First-principles data

| compound | symmetry | functional | ΔHf [eV/atom] |
|---|---|---|---|
| monoclinic NaTlRhMo2O3(PO4)3 | P2_1/m, No. 11 | r2SCANh | -2.05 |
| Zn2Be2Se3S | C2 | DFT-r2SCAN | -0.93 |
| hexagonal MoGa2As4 | P-6m2, No. 187 | DFT-r2SCAN | -0.17 |
| orthorhombic Zn2AlPN4 | Pmn2_1, No. 31 | r2SCAN+rVV10 | -0.88 |